DFT results

layered hexagonal (held flat) AlN with Zr on 6.25% of the cation sites and compensating vacancies on 2.08% of the cation sites, clamped to the wurtzite phase's (0001) plane at +1% biaxial strain, one quasi-random Al44Zr3N48 cell | HSE06 on r2SCAN+rVV10 geometries (remark: not checked against measurements) | ΔEv (Ev minus that of the wurtzite film, anion-referenced) 0.24 eV | bottom of the conduction band relative to that in the wurtzite film after aligning at the anion sites 0.14 eV
layered hexagonal (held flat) AlN with O on 6.25% of the anion sites and compensating vacancies on 2.08% of the cation sites, clamped to the wurtzite phase's (0001) plane at +2% biaxial strain, Al47N45O3 cell | HSE06 on r2SCAN+rVV10 geometries (remark: not checked against measurements) | ΔEv (Ev minus that of the wurtzite film, anion-referenced) 0.39 eV | bottom of the conduction band relative to that in the wurtzite film after aligning at the anion sites 0.92 eV
AlN:Zn,Ti (16.7 and 16.7 cat%, respectively), layered hexagonal structure with the layers fixed flat, pinned to the wurtzite polymorph's (0001) surface mesh, biaxial in-plane strain of -3%, cation disorder from a single Al32Zn8Ti8N48 SQS | HSE06 on r2SCAN+rVV10 geometries (remark: not checked against measurements) | ΔEv (Ev minus that of the wurtzite film, anion-referenced) 0.44 eV | bottom of the conduction band relative to that in the wurtzite film after aligning at the anion sites 0.09 eV
AlN with 33.3% cation-site Y doping in the layered-hexagonal (h-BN-type) phase, layers held planar, pinned to the wurtzite polymorph's (0001) surface mesh, biaxial in-plane strain of -3%, cation disorder from a single Al32Y16N48 SQS | HSE06 on r2SCAN+rVV10 geometries (remark: not checked against measurements) | ΔEv (Ev minus that of the wurtzite film, anion-referenced) 0.61 eV | bottom of the conduction band relative to that in the wurtzite film after aligning at the anion sites -0.81 eV
AlN:Ca,Si (16.7 and 16.7 cat%, respectively), layered hexagonal structure with the layers fixed flat, pinned to the wurtzite polymorph's (0001) surface mesh, biaxial in-plane strain of 0%, cation disorder from a single Al32Ca8Si8N48 SQS | HSE06 on r2SCAN+rVV10 geometries (remark: not checked against measurements) | ΔEv (Ev minus that of the wurtzite film, anion-referenced) 0.17 eV | bottom of the conduction band relative to that in the wurtzite film after aligning at the anion sites 0.23 eV